Relaxed structures from a DFT study of cyclo[CCHCHCHCH] adsorbed on Si-terminated PtSi(011) (axes b < a < c) precovered with 12.7 Pt per nm²

They can include metastable forms and reference structures, such as a clean host or a free molecule. Learned potentials proposed many of the starting structures, and made any amorphous part.

A slab (C5H4Pt68Si48), relaxed in rev-vdW-DF2 with the first 48 atoms held:
125
Lattice="13.2958 0 0 -5.9615 11.8844 0 0 0 25" pbc="T T F"
Si 6.135 1.099 6
Si 12.101 1.52 6
Si 1.321 4.07 6
Si 7.286 4.491 6
Si -3.494 7.041 6
Si 2.472 7.462 6
Si 4.988 10.012 6
Si -2.342 10.433 6
Pt 3.877 0.831 6.859
Pt 8.06 2.352 6.859
Pt -0.938 3.802 6.859
Pt 3.245 5.323 6.859
Pt 7.544 6.773 6.859
Pt -1.569 8.294 6.859
Pt 2.729 9.744 6.859
Pt 6.912 11.265 6.859
Pt 10.164 0.376 7.21
Pt 1.167 1.826 7.21
Pt 5.35 3.347 7.21
Pt 9.648 4.797 7.21
Pt 0.535 6.318 7.21
Pt 4.834 7.768 7.21
Pt -4.279 9.289 7.21
Pt 0.019 10.739 7.21
Si 7.906 0.108 8.069
Si 10.422 2.658 8.069
Si 3.091 3.079 8.069
Si 5.607 5.629 8.069
Si -1.723 6.051 8.069
Si 0.793 8.601 8.069
Si 6.758 9.022 8.069
Si -4.021 11.572 8.069
Si 4.608 0.151 9.099
Si 7.124 2.701 9.099
Si -0.206 3.122 9.099
Si 2.31 5.672 9.099
Si 8.275 6.093 9.099
Si -2.505 8.643 9.099
Si 3.461 9.065 9.099
Si 5.977 11.615 9.099
Pt 0.567 0.984 9.958
Pt 4.866 2.433 9.958
Pt 9.049 3.955 9.958
Pt 0.051 5.405 9.958
Pt 4.234 6.926 9.958
Pt 8.533 8.376 9.958
Pt -0.58 9.897 9.958
Pt 3.719 11.347 9.958
Pt 6.981 0.475 10.225
Pt 11.129 1.956 10.242
Pt 2.156 3.453 10.24
Pt 5.818 9.385 10.238
Pt 6.348 4.944 10.284
Pt -2.644 6.436 10.252
Pt 1.533 7.916 10.289
Pt -3.289 10.871 10.256
Si 2.901 1.283 11.106
Si -1.919 4.254 11.106
Si 1.778 10.207 11.147
Si 8.877 1.699 11.242
Si 4.08 4.669 11.195
Si 6.564 7.229 11.155
Si -0.721 7.635 11.225
Si 7.77 10.57 11.19
Si 9.293 7.612 12.2
Si 4.411 10.655 12.248
Si -0.439 1.23 12.317
Si 5.525 1.736 12.266
Si 8.011 4.272 12.33
Si 0.795 4.671 12.268
Si 3.238 7.212 12.298
Si -1.538 10.128 12.366
Pt 1.59 2.431 12.799
Pt 10.06 5.411 12.807
Pt 5.189 8.385 12.839
Pt 0.426 11.405 12.793
Pt 10.483 1.047 12.95
Pt 5.617 4.025 12.995
Pt 0.896 6.965 12.967
Pt -3.945 9.857 12.989
Pt -1.121 3.434 13.14
Pt 3.656 0.428 13.154
Pt 6.661 10.922 13.231
Pt 7.742 2.08 13.282
Pt 3.029 5.047 13.324
Pt 7.395 6.578 13.257
Pt 2.547 9.49 13.281
Pt -1.756 7.941 13.354
Pt 5.035 6.457 14.736
Si 8.125 8.548 14.709
Pt 8.656 4.239 14.85
Pt -0.009 1.424 14.861
Pt -1.177 10.325 14.914
Si -0.332 6.456 14.984
Si 4.565 3.516 15.103
Si 2.276 0.711 15.207
Si 1.041 9.547 15.226
Si 10.872 3.413 15.293
Pt 7.126 0.059 15.441
Pt 5.984 8.975 15.419
Si 3.301 10.893 15.421
Pt 9.405 1.599 15.456
Pt 2.301 3.092 15.489
Pt 4.559 1.164 15.612
Pt -0.221 4.117 15.597
Pt -2.482 5.876 15.566
Pt 1.893 5.975 15.613
Pt -5.096 10.798 15.578
Pt 5.454 11.566 15.621
Pt -3.066 8.589 15.742
Pt 3.215 8.496 15.758
Pt 6.686 2.83 15.9
Pt 8.233 6.622 16.044
Si 6.399 5.177 16.236
Pt -0.281 8.189 16.547
Pt 4.104 5.075 16.871
C 1.316 7.266 17.493
C 2.63 7.893 17.788
C 1.437 5.879 17.859
H 0.589 5.203 17.991
H 2.657 8.896 18.232
C 3.463 6.863 18.435
C 2.738 5.646 18.518
H 4.367 7.095 18.995
H 2.902 4.864 19.262

A slab (C5H4Pt68Si48), relaxed in rev-vdW-DF2 with the first 48 atoms held:
125
Lattice="13.2958 0 0 -5.9615 11.8844 0 0 0 25" pbc="T T F"
Si 6.135 1.099 6
Si 12.101 1.52 6
Si 1.321 4.07 6
Si 7.286 4.491 6
Si -3.494 7.041 6
Si 2.472 7.462 6
Si 4.988 10.012 6
Si -2.342 10.433 6
Pt 3.877 0.831 6.859
Pt 8.06 2.352 6.859
Pt -0.938 3.802 6.859
Pt 3.245 5.323 6.859
Pt 7.544 6.773 6.859
Pt -1.569 8.294 6.859
Pt 2.729 9.744 6.859
Pt 6.912 11.265 6.859
Pt 10.164 0.376 7.21
Pt 1.167 1.826 7.21
Pt 5.35 3.347 7.21
Pt 9.648 4.797 7.21
Pt 0.535 6.318 7.21
Pt 4.834 7.768 7.21
Pt -4.279 9.289 7.21
Pt 0.019 10.739 7.21
Si 7.906 0.108 8.069
Si 10.422 2.658 8.069
Si 3.091 3.079 8.069
Si 5.607 5.629 8.069
Si -1.723 6.051 8.069
Si 0.793 8.601 8.069
Si 6.758 9.022 8.069
Si -4.021 11.572 8.069
Si 4.608 0.151 9.099
Si 7.124 2.701 9.099
Si -0.206 3.122 9.099
Si 2.31 5.672 9.099
Si 8.275 6.093 9.099
Si -2.505 8.643 9.099
Si 3.461 9.065 9.099
Si 5.977 11.615 9.099
Pt 0.567 0.984 9.958
Pt 4.866 2.433 9.958
Pt 9.049 3.955 9.958
Pt 0.051 5.405 9.958
Pt 4.234 6.926 9.958
Pt 8.533 8.376 9.958
Pt -0.58 9.897 9.958
Pt 3.719 11.347 9.958
Pt 6.973 0.479 10.239
Pt 11.168 1.967 10.219
Pt 2.167 3.424 10.244
Pt -2.662 6.406 10.235
Pt 1.529 7.912 10.224
Pt 5.824 9.389 10.25
Pt 6.328 4.937 10.255
Pt -3.283 10.906 10.256
Si -1.899 4.243 11.139
Si 6.57 7.223 11.117
Si 1.766 10.197 11.117
Si 2.927 1.269 11.212
Si 8.896 1.699 11.175
Si 4.06 4.664 11.225
Si -0.783 7.672 11.186
Si 7.719 10.63 11.21
Si 5.58 1.63 12.226
Si 0.744 4.624 12.238
Si -0.386 1.227 12.346
Si 3.253 7.179 12.332
Si 9.223 7.608 12.271
Si 4.432 10.541 12.27
Si 8.111 4.163 12.357
Si -1.581 10.212 12.382
Pt 10.514 0.94 12.832
Pt 1.575 2.459 12.848
Pt 10.084 5.417 12.817
Pt 0.821 6.917 12.82
Pt 5.272 8.362 12.834
Pt 0.456 11.37 12.825
Pt 5.691 3.888 12.917
Pt -3.96 9.907 12.868
Pt -1.178 3.384 13.221
Pt 7.323 6.346 13.159
Pt 2.485 9.342 13.182
Pt 7.909 1.989 13.331
Pt 2.979 5.03 13.317
Pt -1.816 7.997 13.321
Pt 3.648 0.581 13.419
Pt 6.716 10.972 13.356
Si 4.327 2.816 14.61
Si -0.269 6.394 14.831
Si 9.411 0.607 14.919
Pt 8.505 4.506 14.924
Pt 3.662 7.502 14.94
Si 8.307 9.436 14.941
Pt -1.079 10.293 14.861
Pt 0.049 1.533 14.968
Si 5.927 6.769 15.198
Si 10.722 3.724 15.28
Si 1.211 9.57 15.282
Pt 7.175 0.081 15.506
Pt -2.517 6.164 15.547
Si 2.263 0.848 15.576
Pt 6.48 2.995 15.614
Pt 2.233 3.29 15.573
Pt 8.201 7.175 15.604
Pt 6.009 9.18 15.551
Pt 3.476 10.17 15.583
Pt -0.325 4.207 15.67
Pt 4.465 5.018 15.685
Pt 11.402 0.075 15.972
Pt 4.572 0.898 16.035
Pt 1.749 6.026 15.95
Pt -2.982 8.852 15.969
Pt -0.24 8.125 16.313
Pt -5.221 11.193 16.376
Pt 9.31 2.338 16.485
C 5.929 1.294 17.501
C 7.048 0.396 17.727
C 6.417 2.647 17.745
H 0.95 11.237 18.021
H 5.754 3.453 18.075
C 8.17 1.184 18.269
C 7.797 2.539 18.269
H 9.008 0.751 18.814
H 8.296 3.336 18.824

A slab (C5H4Pt68Si48), relaxed in rev-vdW-DF2 with the first 48 atoms held:
125
Lattice="13.2958 0 0 -5.9615 11.8844 0 0 0 25" pbc="T T F"
Si 6.135 1.099 6
Si 12.101 1.52 6
Si 1.321 4.07 6
Si 7.286 4.491 6
Si -3.494 7.041 6
Si 2.472 7.462 6
Si 4.988 10.012 6
Si -2.342 10.433 6
Pt 3.877 0.831 6.859
Pt 8.06 2.352 6.859
Pt -0.938 3.802 6.859
Pt 3.245 5.323 6.859
Pt 7.544 6.773 6.859
Pt -1.569 8.294 6.859
Pt 2.729 9.744 6.859
Pt 6.912 11.265 6.859
Pt 10.164 0.376 7.21
Pt 1.167 1.826 7.21
Pt 5.35 3.347 7.21
Pt 9.648 4.797 7.21
Pt 0.535 6.318 7.21
Pt 4.834 7.768 7.21
Pt -4.279 9.289 7.21
Pt 0.019 10.739 7.21
Si 7.906 0.108 8.069
Si 10.422 2.658 8.069
Si 3.091 3.079 8.069
Si 5.607 5.629 8.069
Si -1.723 6.051 8.069
Si 0.793 8.601 8.069
Si 6.758 9.022 8.069
Si -4.021 11.572 8.069
Si 4.608 0.151 9.099
Si 7.124 2.701 9.099
Si -0.206 3.122 9.099
Si 2.31 5.672 9.099
Si 8.275 6.093 9.099
Si -2.505 8.643 9.099
Si 3.461 9.065 9.099
Si 5.977 11.615 9.099
Pt 0.567 0.984 9.958
Pt 4.866 2.433 9.958
Pt 9.049 3.955 9.958
Pt 0.051 5.405 9.958
Pt 4.234 6.926 9.958
Pt 8.533 8.376 9.958
Pt -0.58 9.897 9.958
Pt 3.719 11.347 9.958
Pt 6.954 0.488 10.19
Pt 2.162 3.445 10.245
Pt 6.342 4.935 10.248
Pt -2.65 6.39 10.231
Pt 5.831 9.395 10.226
Pt 11.16 1.974 10.303
Pt 1.507 7.902 10.259
Pt -3.26 10.918 10.272
Si 6.583 7.209 11.113
Si 1.73 10.223 11.113
Si 2.998 1.316 11.181
Si 8.895 1.663 11.18
Si -1.896 4.236 11.243
Si 4.138 4.588 11.216
Si -0.736 7.614 11.192
Si 7.77 10.608 11.153
Si 9.259 7.701 12.185
Si 4.387 10.575 12.231
Si -0.444 1.174 12.277
Si 8.075 4.154 12.327
Si 0.619 4.663 12.278
Si 3.127 7.152 12.277
Si -1.554 10.202 12.292
Pt 5.145 8.349 12.719
Pt 1.449 2.386 12.807
Pt 10.001 5.458 12.812
Pt 0.394 11.443 12.776
Pt -3.924 10.055 12.93
Pt 10.575 0.926 12.968
Si 5.594 1.911 12.988
Pt 5.787 4.3 13.003
Pt 0.795 6.967 12.971
Pt 2.866 4.947 13.154
Pt -1.884 7.98 13.214
Pt 2.477 9.364 13.156
Pt 3.634 0.61 13.344
Pt 8.008 1.926 13.324
Pt 7.34 6.684 13.268
Pt 6.673 10.818 13.268
Pt -1.201 3.489 13.457
Si 7.993 8.877 14.501
Pt 1.252 0.404 14.769
Pt 3.647 7.25 14.791
Pt -1.106 10.183 14.785
Pt 8.178 4.513 14.854
Si 9.491 0.293 15.034
Si 10.347 3.594 15.213
Si 3.749 2.204 15.322
Pt 6.084 2.584 15.295
Si 5.816 6.308 15.284
Si 1.153 9.282 15.257
Pt 1.67 3.082 15.4
Pt 1.239 11.732 15.436
Pt 4.185 4.628 15.491
Pt 1.577 5.731 15.528
Pt -2.695 5.958 15.495
Pt -0.441 7.574 15.503
Pt 5.855 8.838 15.47
Si -0.564 4.953 15.55
Pt 5.736 11.816 15.628
Pt -3.175 8.67 15.652
Pt 3.412 9.903 15.654
Pt 7.994 7.002 15.992
Pt 8.709 2.171 16.127
Pt -0.985 2.627 16.097
Si -3.148 11.039 16.103
Pt 4.699 0.447 16.419
Pt 8.04 10.233 16.676
C 11.884 0.226 17.734
C -5.928 11.833 17.698
C 0.706 1.143 17.98
H 1.786 1.285 17.974
C 11.739 1.66 18.06
C -0.248 2.197 18.241
H 5.215 11.39 18.159
H 10.821 2.097 18.458
H -0.019 3.155 18.705

A slab (C5H4Pt68Si48), relaxed in rev-vdW-DF2 with the first 48 atoms held:
125
Lattice="13.2958 0 0 -5.9615 11.8844 0 0 0 25" pbc="T T F"
Si 6.135 1.099 6
Si 12.101 1.52 6
Si 1.321 4.07 6
Si 7.286 4.491 6
Si -3.494 7.041 6
Si 2.472 7.462 6
Si 4.988 10.012 6
Si -2.342 10.433 6
Pt 3.877 0.831 6.859
Pt 8.06 2.352 6.859
Pt -0.938 3.802 6.859
Pt 3.245 5.323 6.859
Pt 7.544 6.773 6.859
Pt -1.569 8.294 6.859
Pt 2.729 9.744 6.859
Pt 6.912 11.265 6.859
Pt 10.164 0.376 7.21
Pt 1.167 1.826 7.21
Pt 5.35 3.347 7.21
Pt 9.648 4.797 7.21
Pt 0.535 6.318 7.21
Pt 4.834 7.768 7.21
Pt -4.279 9.289 7.21
Pt 0.019 10.739 7.21
Si 7.906 0.108 8.069
Si 10.422 2.658 8.069
Si 3.091 3.079 8.069
Si 5.607 5.629 8.069
Si -1.723 6.051 8.069
Si 0.793 8.601 8.069
Si 6.758 9.022 8.069
Si -4.021 11.572 8.069
Si 4.608 0.151 9.099
Si 7.124 2.701 9.099
Si -0.206 3.122 9.099
Si 2.31 5.672 9.099
Si 8.275 6.093 9.099
Si -2.505 8.643 9.099
Si 3.461 9.065 9.099
Si 5.977 11.615 9.099
Pt 0.567 0.984 9.958
Pt 4.866 2.433 9.958
Pt 9.049 3.955 9.958
Pt 0.051 5.405 9.958
Pt 4.234 6.926 9.958
Pt 8.533 8.376 9.958
Pt -0.58 9.897 9.958
Pt 3.719 11.347 9.958
Pt 11.157 1.974 10.235
Pt 6.349 4.947 10.22
Pt -2.664 6.418 10.223
Pt 1.544 7.912 10.219
Pt 6.956 0.453 10.298
Pt 2.159 3.423 10.254
Pt 5.834 9.403 10.253
Pt -3.297 10.877 10.256
Si -1.885 4.252 11.132
Si 6.579 7.229 11.124
Si -0.748 7.645 11.144
Si 2.955 1.251 11.181
Si 8.867 1.71 11.202
Si 4.045 4.683 11.171
Si 1.747 10.192 11.153
Si 7.723 10.633 11.249
Si -0.413 1.285 12.337
Si 5.699 1.59 12.283
Si 8.067 4.234 12.33
Si 0.74 4.577 12.298
Si 3.236 7.167 12.33
Si 9.2 7.602 12.277
Si -1.587 10.155 12.252
Si 4.459 10.567 12.254
Pt 5.658 3.919 12.79
Pt 10.07 5.427 12.771
Pt 0.842 6.88 12.812
Pt 5.225 8.363 12.799
Pt 10.491 0.953 12.86
Pt 1.634 2.384 12.865
Pt -3.954 9.884 12.909
Pt 0.397 11.225 12.991
Pt -1.185 3.425 13.237
Pt 7.255 6.369 13.212
Pt 2.544 9.36 13.197
Pt 3.776 0.438 13.277
Pt 7.906 2.104 13.35
Pt 3.005 5.008 13.305
Pt -1.731 8.028 13.292
Pt 6.739 11.05 13.397
Si 4.554 3.639 14.846
Pt 8.606 4.572 14.914
Pt 3.703 7.451 14.893
Si -0.218 6.8 14.956
Si 8.193 9.664 15.041
Si 9.767 0.512 15.061
Si 2.259 1.219 15.095
Pt -0.015 1.685 15.076
Si 1.234 9.977 15.172
Si 10.888 3.827 15.363
Pt -2.489 6.234 15.403
Si 5.991 6.683 15.423
Pt -0.958 10.834 15.43
Pt 8.259 7.279 15.517
Pt 5.981 9.059 15.466
Pt 7.41 0.485 15.619
Pt -0.183 4.511 15.555
Pt -2.899 8.954 15.572
Pt 2.285 3.549 15.677
Pt 3.505 10.157 15.672
Pt 4.474 1.515 15.76
Pt 6.651 3.102 15.771
Pt 5.774 11.687 16.071
Pt 1.74 6.337 16.183
Pt 9.361 2.394 16.308
Pt 4.41 5.318 16.369
Pt 0.077 8.504 16.527
Pt -4.681 11.478 16.46
C -3.146 10.372 17.298
C -1.738 10.83 17.449
C -3.186 9.034 17.849
H -1.567 11.867 17.782
H -4.099 8.476 18.061
C -1.012 9.754 18.184
C -1.908 8.709 18.439
H -0.086 9.938 18.735
H -1.7 7.809 19.017

A slab (Pt68Si48), relaxed in rev-vdW-DF2 with the first 48 atoms held:
116
Lattice="13.2958 0 0 -5.9615 11.8844 0 0 0 25" pbc="T T F"
Si 6.135 1.099 6
Si 12.101 1.52 6
Si 1.321 4.07 6
Si 7.286 4.491 6
Si -3.494 7.041 6
Si 2.472 7.462 6
Si 4.988 10.012 6
Si -2.342 10.433 6
Pt 3.877 0.831 6.859
Pt 8.06 2.352 6.859
Pt -0.938 3.802 6.859
Pt 3.245 5.323 6.859
Pt 7.544 6.773 6.859
Pt -1.569 8.294 6.859
Pt 2.729 9.744 6.859
Pt 6.912 11.265 6.859
Pt 10.164 0.376 7.21
Pt 1.167 1.826 7.21
Pt 5.35 3.347 7.21
Pt 9.648 4.797 7.21
Pt 0.535 6.318 7.21
Pt 4.834 7.768 7.21
Pt -4.279 9.289 7.21
Pt 0.019 10.739 7.21
Si 7.906 0.108 8.069
Si 10.422 2.658 8.069
Si 3.091 3.079 8.069
Si 5.607 5.629 8.069
Si -1.723 6.051 8.069
Si 0.793 8.601 8.069
Si 6.758 9.022 8.069
Si -4.021 11.572 8.069
Si 4.608 0.151 9.099
Si 7.124 2.701 9.099
Si -0.206 3.122 9.099
Si 2.31 5.672 9.099
Si 8.275 6.093 9.099
Si -2.505 8.643 9.099
Si 3.461 9.065 9.099
Si 5.977 11.615 9.099
Pt 0.567 0.984 9.958
Pt 4.866 2.433 9.958
Pt 9.049 3.955 9.958
Pt 0.051 5.405 9.958
Pt 4.234 6.926 9.958
Pt 8.533 8.376 9.958
Pt -0.58 9.897 9.958
Pt 3.719 11.347 9.958
Pt 6.981 0.482 10.235
Pt 11.13 1.958 10.249
Pt 2.149 3.437 10.223
Pt 5.816 9.381 10.238
Pt 6.354 4.951 10.277
Pt -2.645 6.433 10.254
Pt 1.529 7.925 10.294
Pt -3.288 10.872 10.26
Si 2.911 1.274 11.127
Si -1.914 4.253 11.124
Si 1.762 10.215 11.14
Si 8.88 1.703 11.247
Si 4.073 4.662 11.154
Si 6.568 7.225 11.162
Si -0.722 7.636 11.232
Si 7.763 10.586 11.176
Si 5.551 1.718 12.246
Si 9.267 7.607 12.224
Si 4.426 10.655 12.223
Si -0.454 1.26 12.33
Si 8.046 4.277 12.333
Si 0.779 4.687 12.271
Si 3.217 7.234 12.266
Si -1.536 10.127 12.376
Pt 1.585 2.432 12.788
Pt 10.078 5.431 12.829
Pt 5.179 8.372 12.827
Pt 0.441 11.402 12.812
Pt 5.647 4.027 12.94
Pt 10.477 1.047 12.966
Pt 0.892 6.991 12.975
Pt -3.973 9.86 12.972
Pt 3.664 0.418 13.184
Pt -1.111 3.469 13.183
Pt 3.037 5.038 13.24
Pt 2.572 9.561 13.242
Pt 6.647 10.941 13.215
Pt 7.76 2.096 13.296
Pt 7.338 6.561 13.29
Pt -1.743 7.958 13.354
Si 7.932 8.573 14.681
Pt 4.875 6.582 14.819
Pt -0.028 1.491 14.893
Si 4.534 3.28 14.873
Pt 8.639 4.32 14.881
Pt -1.074 10.342 14.911
Si -0.082 6.486 15.111
Si 2.23 0.67 15.205
Si 10.905 3.545 15.328
Si 3.245 10.941 15.279
Pt 5.809 9.081 15.409
Pt 7.122 0.116 15.485
Pt 9.393 1.733 15.466
Pt 2.287 3.055 15.509
Pt -2.372 6.008 15.52
Pt -0.138 4.194 15.647
Pt 2.162 6.011 15.595
Pt -3.216 8.807 15.595
Pt -5.214 10.834 15.592
Pt 5.371 11.688 15.562
Pt 4.511 1.09 15.703
Pt 3.003 8.585 15.735
Pt 6.629 2.874 15.9
Si 6.492 5.297 16.06
Pt 8.34 6.72 16.059
Si 0.96 9.675 16.054
Pt -0.741 8.177 16.515
Pt 4.296 4.697 16.663
